Calculated properties

r²SCAN+U run on AgNiP4O12 (C2/c, monoclinic) finished: occupation n_2p per O atom = 5.0, occupied O 2p band center relative to the valence band maximum = -3.49 eV
r2SCAN run on Ti2PtAu (P4/mmm, tetragonal) finished: absorption cross section per unit volume of a small sphere in water from 400 to 700 nm = 17 μm²/μm³, absorption cross section per unit volume of a small sphere in water from 700 to 1350 nm = 5.7 μm²/μm³
r2SCAN run on Li2Mg3Au2Cd (P-4m2) finished: density of states at the Fermi level with spin-orbit coupling = 0.30 per eV per atom
r2SCAN run on Y2NiSn (P21/m, monoclinic) finished: elastic stiffness constant C46 = -1.5 GPa
r2SCAN run on SrCu2In5 (Immm, orthorhombic) finished: resistivity × MFP, worst axis = 22.9 ×10⁻¹⁶ Ω m²
r2SCAN run on RbSrGaF6 (P312) finished: electron effective mass m* = 0.60 m₀
r2SCAN run on PtCu6Zn (P4/mmm, tetragonal) finished: mean atomic volume = 12 Å³/atom
r²SCAN+rVV10 run on C9H10O2 (P21) finished: elastic stiffness constant C11 = 14.6 GPa, elastic stiffness constant C12 = 8.7 GPa, elastic stiffness constant C13 = 10.0 GPa, elastic stiffness constant C22 = 23.0 GPa, elastic stiffness constant C23 = 9.3 GPa, elastic stiffness constant C33 = 20.2 GPa